{"formula": "Ru2CuAl", "sg": "Fm-3m", "xc": "GGA-PBEsol", "polycrystalline Poisson's ratio ν (Hill average)": 0.307, "isotropic aggregate VP [km/s]": 6.218, "speed of sound (shear waves, polycrystal) [km/s]": 3.283, "Debye temperature from elastic constants [K]": 466.6}
{"formula": "CaIn₂O₄ (calcium indium oxide)", "sg": "Fd3̄m, cubic", "xc": "DFT-LDA", "polycrystalline Poisson's ratio ν (Hill average)": 0.372, "isotropic aggregate VP [km/s]": 5.834, "speed of sound (shear waves, polycrystal) [km/s]": 2.631, "Debye temperature from elastic constants [K]": 366.3}